compound & space group & method & remark & top optical phonon [cm-1] \\
\hline
CrTh2TiN6 & R3 & r²SCAN & without LO-TO splitting & 855 \\